r2SCAN predicts that WSi2 (C2/c, monoclinic) has a net magnetic moment μ of 0.00 μ_B/atom.

r2SCAN+U gives V10BaO15 (Cmce, orthorhombic) (remark: the magnetic order is undecided) a net magnetic moment μ of 0.00 μ_B/atom.

HSE06 predicts that TaCa2O4F (Pnma, orthorhombic) has a net magnetic moment μ of 0.00 μ_B/atom.

r2SCAN predicts that CsNaSi6As6 (P21/m) has a net magnetic moment μ of 0.00 μ_B/atom.

r2SCAN+rVV10 gives OsSbAs (Pmn2_1, orthorhombic) a net magnetic moment μ of 0.00 μ_B/atom.

r2SCANh gives wurtzite-derived MoZn3N4 a net magnetic moment μ of 0.00 μ_B/atom.

r2SCAN gives TaCuSe2 (P6_3mc, hexagonal) a net magnetic moment μ of 0.00 μ_B/atom.

r2SCAN predicts that TiCuS2 (R3m, rhombohedral) (remark: the magnetic order is undecided) has a net magnetic moment μ of 0.06 μ_B/atom.

HSEsol gives CaZnInOHS3 (P-3m1, trigonal) a net magnetic moment μ of 0.00 μ_B/atom.

PBEsol predicts that Nb2KO4 (Pmmn, orthorhombic) has a net magnetic moment μ of 0.00 μ_B/atom.

r2SCAN gives Cu2Ge2Te3 (R-3m, rhombohedral) a net magnetic moment μ of 0.00 μ_B/atom.

HSE06 gives Ac2GaVO6 (I4/m) a net magnetic moment μ of 0.00 μ_B/atom.

r2SCAN+rVV10 predicts that In23MnAs8Se23Br (Cm, monoclinic) (remark: the magnetic order is undecided) has a net magnetic moment μ of 0.09 μ_B/atom.

r2SCAN predicts that CrSeS (Imma, orthorhombic) has a net magnetic moment μ of 0.75 μ_B/atom.

r2SCAN+rVV10 predicts that ilmenite-type TlSbO3 (R-3, rhombohedral) has a net magnetic moment μ of 0.00 μ_B/atom.

r2SCAN+U gives CoBa2SbO6 (P-6m2, hexagonal) a net magnetic moment μ of 0.00 μ_B/atom.

r2SCAN+U gives CoMgO3 (P-1, triclinic) a net magnetic moment μ of 0.00 μ_B/atom.

r2SCAN gives CdB4O7 (Pmn2_1, orthorhombic) a net magnetic moment μ of 0.00 μ_B/atom.

r2SCAN predicts that Ag2SiSe3 (Imm2) has a net magnetic moment μ of 0.00 μ_B/atom.

r2SCAN predicts that Zn7In2As2Se7 (F222) has a net magnetic moment μ of 0.00 μ_B/atom.

r2SCAN gives Ti7N8 (P-43m, cubic) a net magnetic moment μ of 0.00 μ_B/atom.

r2SCAN+rVV10 gives NdSI (Pca2_1, orthorhombic) (remark: 4f moments left out) a net magnetic moment μ of 0.00 μ_B/atom.

r2SCAN predicts that ScZr2V3N3 (P4/nmm) has a net magnetic moment μ of 0.00 μ_B/atom.

HSEsol gives S4O11 (P1) a net magnetic moment μ of 0.00 μ_B/atom.

r2SCAN+rVV10 predicts that Ti2Mg3KSb3O15 (P-3, trigonal) has a net magnetic moment μ of 0.00 μ_B/atom.

r2SCAN+D4 predicts that PtLi (P-6m2, hexagonal) has a net magnetic moment μ of 0.00 μ_B/atom.

r2SCAN+rVV10 gives ThAgNdTe4 (P2/m, monoclinic) (remark: 4f moments left out) a net magnetic moment μ of 0.00 μ_B/atom.

r2SCAN+rVV10 predicts that Rh2Na4As4H (P4/mnc, tetragonal) has a net magnetic moment μ of 0.00 μ_B/atom.

HSE06 gives Mg2ZnP3H3 (C2) a net magnetic moment μ of 0.00 μ_B/atom.

r2SCAN+rVV10 predicts that CdMgSr3Sb2Te2 (R3m, rhombohedral) has a net magnetic moment μ of 0.00 μ_B/atom.

r2SCANh gives Ga6In7Cu14TlO28 (P-3, trigonal) a net magnetic moment μ of 0.00 μ_B/atom.

r2SCAN predicts that Bi3Gd3Ca2TeO13 (C2/m, monoclinic) (remark: the magnetic order is undecided) has a net magnetic moment μ of 0.00 μ_B/atom.